First-principles data

| crystal | space group | system | theory | remark | cross-section at the first peak of the O K edge by the Bethe-Salpeter equation [Mb] |
|---|---|---|---|---|---|
| AlNdBa₂O₅ | P2₁, #4 | - | the Bethe-Salpeter equation for an X-ray absorption spectrum (on r2SCAN's bands) | at one of O's 5 sites | 1.62 |
| sinoite (Si₂ON₂) | - | - | the Bethe-Salpeter equation for an X-ray absorption spectrum (on r2SCAN's bands) | - | 3.05 |
| Mg₂Si₃O₈ | C2/m, #12 | - | the Bethe-Salpeter equation for an X-ray absorption spectrum (on r2SCAN's bands) | at one of O's 3 sites | 2.08 |
| LiPF6·3H2O | P63mc | - | the Bethe-Salpeter equation for an X-ray absorption spectrum (on r2SCAN's bands) | - | 1.65 |
| CdMoO₆P | P2₁/c, #14 | - | the Bethe-Salpeter equation for an X-ray absorption spectrum (on r2SCAN's bands) | at one of O's 6 sites | 0.69 |
| BaZn2O3 | Immm | - | the Bethe-Salpeter equation for an X-ray absorption spectrum (on r2SCAN's bands) | at one of O's 2 sites | 1.88 |
| Cd₃As₂O₈ | P2₁/c, #14 | - | the Bethe-Salpeter equation for an X-ray absorption spectrum (on r2SCAN's bands) | at one of O's 8 sites | 1.96 |
| TiSc₂O₅ | Cmc2₁, #36 | - | the Bethe-Salpeter equation for an X-ray absorption spectrum (on r2SCAN's bands) | - | 1.68 |
| ramsdellite-type TiO₂ | - | - | the Bethe-Salpeter equation for an X-ray absorption spectrum (on r2SCAN's bands) | at one of O's 2 sites | 2.17 |
| Tl₃BO₃ | P6₃/m, #176 | - | the Bethe-Salpeter equation for an X-ray absorption spectrum (on r2SCAN's bands) | - | 1.54 |
| Zr₂Ca₃O₇ | Cmcm, #63 | - | the Bethe-Salpeter equation for an X-ray absorption spectrum (on r2SCAN's bands) | at one of O's 4 sites | 2.30 |
| Ca₄YO₁₀B₃ | Cm, #8 | - | the Bethe-Salpeter equation for an X-ray absorption spectrum (on r2SCAN's bands) | - | 1.97 |
| V₃LaO₉ | P2₁/m, #11 | element: O, site: O5 | the Bethe-Salpeter equation for an X-ray absorption spectrum (on r2SCAN's bands) | at one of O's 6 sites | 2.15 |
| Ti3Sn7O20 | Cmmm | - | the Bethe-Salpeter equation for an X-ray absorption spectrum (on r2SCAN's bands) | at one of O's 6 sites | 0.74 |
| LiCuO | I4/mmm | - | the Bethe-Salpeter equation for an X-ray absorption spectrum (on r2SCAN's bands) | - | 2.17 |